compound & space group & case & functional & remark & result \\
\hline
a-In–Ga–Zn–O with cation ratio In:Ga:Zn = 2:1:1 & - & Ga atom (neighbours O at 1.87, 1.92, 1.96 and 2.07 Å; nearest metal Zn at 2.94 Å; 1.86 Å from the defect) with the most spin in its sphere at an O vacancy (charge +1; the missing O was bonded to 1 In, 2 Ga and 1 Zn; nearest metals Ga at 1.8 Å, Ga at 1.9 Å, In at 2.2 Å, Zn at 2.2 Å and In at 3.7 Å) & HSE06 on r²SCAN geometries & not checked against measurements; a learned potential made the glass; this method's Ga and In couplings were 30 to 70% too small in two measured radicals; the isotropic part lacks core polarization; this form is never the stable one in HSE06 & a_iso for ⁶⁹Ga 613 MHz; smallest-magnitude principal value of the ⁶⁹Ga hyperfine tensor 577 MHz; principal ⁶⁹Ga HFCC (middle in magnitude) 580 MHz; largest-magnitude principal component of the gallium-69 hyperfine interaction 681 MHz \\
zinc-blende InP & F-43m & vacancy of In, net spin 1 μB at charge -2 and 0 μB at charge -3 & HSE06 & - & E(3-/2-) - E_VBM 0.94 eV; E_CBM - E(3-/2-) 0.41 eV \\
TiSi2 (Strukturbericht C54), (131) twin boundary, S on Ti site & - & substituting on the most open Ti site, one solute atom per 0.73 nm², with a the shortest axis and c the longest & r2SCAN & not checked against measurements & E_seg relative to a substitutional site in bulk TiSi2 (negative if bound) -0.59 eV \\
Al2O3(0001) (α phase, clean surface) & - & C atom (in C2H7Si; bonded to 3 H and Si; one of 2 alike) of reacted SiHMe3 (split into C2H7Si (on Al and O) and CH3 (on Al)), surface coverage 0.73 nm⁻² & HSE06 ΔSCF on r²SCAN+rVV10 geometries & not checked against measurements; other products may be lower & core-level C 1s binding-energy shift (relative to C bonded to 3 H and Si in gaseous SiHMe3) -0.58 eV \\
the reaction Al(CH3CH(CH2)CH3)3* + ScI3* → Al(CH3CH(CH2)CH3)3I* + ScI2* on Al/Sc-terminated Al3Sc(111) & - & - & harmonic transition-state theory on r²SCAN+rVV10//rev-vdW-DF2 & the same calculation in rev-vdW-DF2 missed its lab check on barriers; no saddle, and the path may rise further & log10 of the forward rate constant in s⁻¹ at 200 °C, per site at unit coverages 1.5; log10 of the forward rate constant in s⁻¹ at 300 °C, per site at unit coverages 3.6; log10 of the forward rate constant in s⁻¹ at 400 °C, per site at unit coverages 5.1 \\
hydrolytic cleavage of the silicon–germanium bond of the SiGe model compound Si(GeH3)(OH)2-GeH3 facilitated by aqueous HF & - & adduct-free direct pathway, 1 M etchant, 3 added explicit waters & ωB97M-V/C-PCM//B3LYP-D4 & this method missed its lab check; in ωB97M-V/SMD it lies below a neighboring minimum, so is no barrier from that side & Gibbs energy ΔG at 25 °C of transition state 2 (2 hydrogen transfers) referenced to infinitely separated reactants 73.5 kJ/mol \\
first intermediate of Ge–Si bond scission in GeH(OH)2-SiH3 (SiGe cluster model) by aqueous OH⁻ & - & 3 further explicit waters, etchant at 1 mol/L, associative path; at this point: adduct & B3LYP-D4/C-PCM & - & Ge(central)–Si(leaving) bond length 2.395 angstrom \\
gaseous C7F8 & - & name: octafluorotoluene & B2GP-PLYP-D3(BJ)//ωB97X-D3(BJ) & - & vertical IE 10.20 eV; first adiabatic ionization energy 9.83 eV; AEA 0.77 eV \\
a-InGaZnO4 (low density, 5.24 g/cc) & - & Zn atom (with a share of the trapped electrons; neighbours O at 1.92 and 1.95 Å; nearest metal In at 2.53 Å; 2.09 Å from the defect) at an O vacancy (charge 0; the missing O was bonded to 2 In and 1 Zn; nearest metals In at 1.8 Å, Zn at 2.1 Å, In at 2.5 Å, Ga at 3.1 Å and Ga at 3.6 Å) & r2SCAN & a learned potential made the glass & increase in s-electron count within the atomic sphere relative to the same atom without the defect 0.08 \\
4H-SiC & P63mc & F on C's site, 4H polytype, charge +1, on the C site with 4 Si at 1.89 Å, atom: C with 4 Si at 1.86 to 1.91 Å, 3.2 Å from the defect & PBEsol ΔSCF on r²SCAN geometries & such values missed their lab check & C 1s XPS chemical shift vs. the equivalent site in the defect-free crystal 0.75 eV; C 1s binding energy minus its site-averaged value in the defect-free lattice 0.72 eV \\
three-coordinated Si defect (2 × Si, 1 × O neighbors) near the interface of Si(001) with SiO2 & - & 1.2 Å into the Si from interface 1, total charge 0, reaction: Si-H + H′2 → Si-H′ + HH′ & r²SCAN+rVV10 & one path at one site in one model; the same calculation in HSE06 missed its lab check & initial-state energy relative to the isolated neutral passivated site and gas-phase H2 -0.11 eV; transition-state energy ETS referenced to the isolated neutral passivated dangling bond and H2(g) 1.95 eV; product-state energy referenced to the isolated neutral passivated defect and gaseous H2 0.50 eV \\
AlCl3 adsorbed on the clean α-MoO3(010) surface & - & molecular adsorption, coverage 0.77 nm⁻² & r²SCAN+rVV10 & - & adsorbate net charge from Bader analysis 0.10 e; adsorbate-induced shift of the vacuum level 0.78 eV \\
Zr adatom on free-standing monolayer 2H-MoS2 & - & - & HSE06 & the same atoms are lower as another defect; not checked against measurements & binding energy of the free neutral atom to the sheet (positive if bound) 2.50 eV \\
gaseous SnH2(OMe)2⁺ & - & doublet, cation of: dihydridodimethoxotin & ωB97X-D3(BJ) & - & central atom–ligand distance d(Sn–H) 1.676 angstrom; shortest Sn–O bond length (central atom to ligand) 1.908 angstrom; longest Sn–O distance from the central atom to a ligand 2.197 angstrom; H–Sn–H angle 129 degrees; smallest ∠(H–Sn–O) 96 degrees; largest angle subtended at Sn by H and O 115 degrees \\
thermal ALD of Ru on Ru(0001) from Ru(cymene)(tmm), then HI, then H2 & - & doses: 10 Pa for 2 s then 100 Pa for 10 s then 100 Pa for 10 s, with 5 s purges, cymene: p-cymene, tmm: trimethylenemethane & a mean-field microkinetic model on rev-vdW-DF2 (worse than guessing on published processes) & this model missed its lab check; the model has no sink for the precursor's carbon, so any that stays limits growth; no growth of Ru, with solid C favoured; that may be false, as this functional puts deposition too far uphill & net growth per cycle (GPC) of Ru at 300 °C 0.092 atoms/nm² \\
bcc Mo Σ9 (114)[1-10] symmetrical tilt grain boundary containing Mn & - & on Mo sites, solute coverage 4.75 atoms/nm² & LDA + Landauer transport & the same calculation in r2SCAN missed its lab check on pure metals' clean boundaries; what a magnetic solute adds depends strongly on the functional; the functionals differ on the solute's moment; may not be converged; its magnetic state is unsure & specific resistance for spin-up electrons 1.68 fΩ m²; spin-down resistance-area product 1.68 fΩ m² \\
Y on the Zr sublattice at the 180° domain boundary on (100) in polar orthorhombic ZrO2 (Pca2_1, No. 29) & - & with the tetragonal pattern reversed and the polar layers in register, charge -1, defect at (0, 0, 0) of the non-polar parent's cell, one defect per 51 Å² of wall, wall moving with oxygen crossing the cation plane & LDA on r²SCAN+rVV10 geometries & not checked against measurements; uncorrected for its images' field, which can attract the wall & easier-direction activation barrier for a domain-wall step across the defect 0.035 eV; domain-wall step barrier through the defect, harder direction 0.161 eV; overall barrier to wall passage through the defect, lower-barrier direction 0.225 eV; overall DW propagation barrier across the defect site (harder direction) 0.240 eV \\
Cu & Fm-3m & cleavage through a sheet of In on Cu sites in the (111) plane, 4.52 In per nm² or 1 per 4 primitive cells of the plane, neutral cell, cut between atomic planes 2.06 Å apart & RPBE on rescaled r²SCAN geometries & the same calculation in r2SCAN missed its lab check & change in relaxed cleavage energy per indium atom (energy of segregation from the crystal to the cleaved surface, negative means embrittlement) -1.07 eV; relative change in relaxed work of separation with respect to the pure crystal -33.0 % \\
hydrogenated amorphous silicon carbonitride (SiCN:H) with 39% H (modelled as Si36N22C28H54) & - & reaction Si-H + NH3 → Si-NH2 + H2 of one molecule with one Si-H bond, mean over 3 typical bonds & rev-vdW-DF2 on r²SCAN+rVV10 geometries & barely checked against measurements; the glass is a bond-switching model; probably about 0.2 eV too low, to judge by coupled cluster on molecules & activation energy Ea from the lowest-energy pre-reaction state at the bond 1.94 eV \\
amorphous In-Ga oxide (In:Ga = 3:1) & - & In atom (bonded to 5 O and 1 H; to 6 O without the defect; 2.00 Å from the defect) at an O vacancy holding two H (charge +2; as one H on metal and a hydroxyl; the missing O was bonded to 3 In; nearest metals In at 1.8 Å, In at 2.2 Å, In at 2.3 Å, In at 3.7 Å and In at 3.7 Å) & LAK on r²SCAN geometries & such values missed their lab check, which had only other elements; a learned potential made the glass & ¹¹⁵In nuclear quadrupole coupling constant (C_Q) 136 MHz \\
epsilon1-tricopper germanide & Pmmn & (111) surface on top, [10-1] current flow, single-crystal, purely diffuse surfaces, a the shorter of the a and b axes & r²SCAN + a Boltzmann size-effect model & not checked against measurements; its bulk resistivity comes from a calculation that missed its lab check & thin-film resistivity at 295 K and 5 nm thickness 17.4 uOhm cm; thin-film resistivity at 295 K and 10 nm thickness 12.8 uOhm cm; thin-film resistivity at 295 K and 20 nm thickness 10.3 uOhm cm \\
gas-phase dissociative ionization e⁻ + Ti(NEt2)2 → Ti(NEt2) + NEt2⁺ (rearranged) + 2 e⁻ & - & - & PBE0-D3(BJ)//ωB97X-D3(BJ) & not checked against measurements; a ground state's spin is unsure & thermochemical onset at 0 K 8.59 eV \\
silicon-doped In2O3 (Ia-3) containing 9.5×10²⁰ cm⁻³ of substitutional Si_In (3.12% of that sublattice) & - & uncharged dopants in a regular array, each next to 6 oxygen atoms, r2SCAN lattice as before doping, point symmetry -3 at the dopant, SOC ignored & r2SCAN & not checked against measurements; another form is close in energy, and other methods may prefer it & Fermi energy above the conduction band edge for jellium doping of the pure host to the same electron density 1.212 eV \\
ZB gallium monoarsenide & - & C atom occupying a Ga lattice site (CGa), defect charge -1, concentration 1e20 cm⁻³, carrier-phonon scattering not included & r²SCAN + T-matrix and Boltzmann transport & this method missed its lab check on dopants that give free carriers; the defect's scattering is probably a little low & κ_lat(200 K) 28.6 W/(m K); κ_lat(400 K) 17.5 W/(m K); κ_lat(600 K) 12.7 W/(m K) \\